| Compound | Space group | System | Functional | Result |
|---|---|---|---|---|
| monoclinic HfO$_2$ | P2$_1$/c | W$_{\mathrm{i}}$ center, charge +3, spin 1/2, about C1 symmetry, nucleus: O with 1 W at 2.05 Å and 4 Hf at 2.13 to 2.51 Å, 2.05 Å from the atom with the most spin | DD-PBE0 on HSE06 geometries | isotropic part of the ¹⁷O hyperfine tensor -5.88 MHz; ¹⁷O anisotropic HFCC A$_{aniso}$ (A∥ = A$_{iso}$ + 2A_aniso) -5.30 MHz; ¹⁷O nuclear quadrupole coupling e²Qq/h -3.03 MHz; net spin within the atom's Voronoi cell 0.039 electrons |
| α-quartz SiO$_2$ | P3$_2$21 | (N$_{\mathrm{O}}$–H$_{\mathrm{i}}$) defect complex, charge +1, spin 1/2, about C1 symmetry, nucleus: O with 2 Si at 1.61 to 1.62 Å, 3.26 Å from the atom with the most spin | HSE | isotropic part of the ¹⁷O hyperfine tensor -2.32 MHz; ¹⁷O anisotropic HFCC A$_{aniso}$ (A∥ = A$_{iso}$ + 2A_aniso) -1.14 MHz; ¹⁷O nuclear quadrupole coupling e²Qq/h -5.23 MHz; asymmetry of the EFG tensor 0.32; net spin within the atom's Voronoi cell 0.005 electrons; atomic p spin population ρ$_p$ (PAW sphere) 0.004 electrons |